Compound, Symmetry, System, Functional, Remark, Result
Zn2SeTe, R3m, "-3% biaxial strain in the (0001) plane, other dimensions held", PBE, -, E_strain 19.66 meV per atom; average of the two in-plane principal stresses (tension taken as positive) -4.085 GPa
ordered W0.5Mo0.5S2, -, "two-dimensional structure, -0.75% in-plane biaxial strain", PBE, -, E_strain 1.953 meV per atom; mean in-plane 2D stress (positive = tensile) -1.309 N/m
YGa2AlN4, Pm, -, HSE03, -, calculated VBM–CBM gap 2.60 eV
Zn2SSe, P-4m2, +2.4% biaxial strain in the (110) plane, GW (G0W0 from PBEsol), -, calculated minimum vertical band gap 2.172 eV
WVO4 (tungsten vanadium oxide), #65, -, PET-OMat-S (machine-learned potential), doubtful: it relaxed to a cell whose proportions differ from the given one's by over 8%, incompressibility 211 GPa
NiCu3 intermetallic, #65, under 6 GPa, WC, -, DOS near EF (about ±0.2 eV) 0.495 states/eV per atom; average band velocity magnitude at EF 5.581 10⁵ m/s
HfZr2GeO8, #10, -, RPBE, doubtful, hole effective mass (harmonic mean over directions) 0.923 m_e
ordered Si0.5Ge0.5, #8, -1% (010) biaxial strain, PBEsol, -, cell parameter a 20.20 angstrom; cell parameter along the b axis 3.953 angstrom; lattice constant c 6.735 angstrom; density ρ 3.957 g/cm3; mean distance to the closest neighbouring atom 2.381 angstrom; shortest Si–neighbor distance in the first coordination shell 2.350 angstrom
Ag5FCl4, #139, -, HSE06@PBE, -, calculated VBM–CBM gap 1.73 eV
LiInIr4O8 (lithium indium iridium oxide), #216, +2% (001) biaxial strain, PET-MAD-S 1.6 (machine-learned potential), -, V/N 12.1 Å³ per atom
ordered Nb0.5Ta0.5N, #187, -, PET-OMat-S (machine-learned potential), without LO-TO splitting, ω_max(Γ) 624 cm⁻¹
Na2AgSbO4, #187, -, PBE, -, "density ρ 4.535 g/cm3; mean distance to the closest neighbouring atom 2.119 angstrom; cell parameter a 3.762 angstrom; lattice constant c 10.15 angstrom; ⟨dNN⟩ (Ag site, 3-fold coordination) 2.172 angstrom"
Hf3Zn intermetallic, #25, -, vdW-DF-cx, -, E_f -0.02 eV atom⁻¹
HfMoN2 (hafnium molybdenum nitride), #187, -, PET-OMat-S (machine-learned potential), -, C44 118.8 GPa; Poisson's ratio (Hill) 0.310; longitudinal sound speed in the polycrystalline material 6.227 km s⁻¹; transverse wave speed cT in a polycrystalline solid 3.270 km s⁻¹; ΘD (elastic) 493.4 K
CdZnAl4O8 (cadmium zinc aluminum oxide), #216, uniaxially strained by +1.5% along [110], MACE-MPA-0 (machine-learned potential), -, V/N 10.3 Å³ per atom
HfTaTi2Si4 (hafnium tantalum titanium silicide), #47, -, vdW-DF-cx, doubtful: it includes the strain energy of another functional's geometry, E_f -0.48 eV atom⁻¹
CaPbTi2O6, Pmm2, -, r2SCAN, -, E_f -3.01 eV atom⁻¹
BaTiO3, I4/m, -2% biaxial strain in the (001) plane, PET-OMat-S (machine-learned potential), -, E_strain 4.051 meV per atom; average of the two in-plane principal stresses (tension taken as positive) -2.062 GPa
K4BiVCl12 (potassium bismuth vanadium chloride), #166, -, PBEsol, -, cell parameter a 7.044 angstrom; lattice constant c 34.22 angstrom; density ρ 2.851 g/cm3; mean distance to the closest neighbouring atom 2.661 angstrom
HfSn3O8 (hafnium tin oxide), #121, -, HSEsol, -, calculated VBM–CBM gap 3.25 eV
LiRuIn2 intermetallic, #225, -, MS2, -, E_f -0.20 eV atom⁻¹
Fe5Cu4Pt intermetallic, #123, -, optB88-vdW, -, calculated VBM–CBM gap 0.00 eV
ordered AlP0.5Sb0.5, #160, "biaxially strained by +1.6% in the (0001) plane, cell otherwise fixed", PET-MAD-S 1.6 (machine-learned potential), without LO-TO splitting, ω_max(Γ) 395 cm⁻¹
In3AuSn, Cm, -, PET-OMat-S (machine-learned potential), doubtful, E_f -0.07 eV atom⁻¹